Calculated properties

| Compound | Symmetry | System | Method | Remark | CBM depth below vacuum [eV] |
|---|---|---|---|---|---|
| ZrSSe | C2/m | two-dimensional structure, 1-layer | HSE06@PBE | - | 4.8 |
| Ga2AlP2As(010) surface | Imm2 | film thickness 7.8 Å | RPBE | - | 4.1 |
| LaTaO4 | I-4m2 | (100) surface, 4.0 Å film | r2SCAN | - | 2.2 |
| MgCd2Zn2Te5 | R3m | (11-20) surface, 4.5 Å film | PBEsol | - | 3.2 |
| Cd2ZnSeTe2(11-20) surface | P3m1 | film thickness 6.6 Å | WC | - | 3.6 |
| CuPt-ordered GaAlAs2(11-20) surface | - | film thickness 8.1 Å | MS2 | - | 4.1 |
| rock-salt SrS(001) surface | Fm-3m | film thickness 8.9 Å | LDA | - | 2.4 |
| Bi2ScSbSe2Te4 | - | two-dimensional structure | HSE06 | doubtful | 4.5 |